DFT results

Formula & System & Method & Remark & Forward activation barrier from the adsorbed reactant [eV] & Ea,app (from the gas-phase reactant) [eV] & Change in transition-state energy from the clean surface, with both energies relative to the gas [eV] \\
\hline
elementary step Ir(acac)(CO)2(ads) → Ir(acac)(CO)(ads) + CO(ads) on NH-precovered Ir(111) (3.7 NH/nm²) & 1.61 nm² cell, acac: acetylacetonate & RPBE//rev-vdW-DF2 & the layer has a lower arrangement that the search missed; the search may have missed a lower arrangement of the layer & 0.50 & 0.09 & 0.26 \\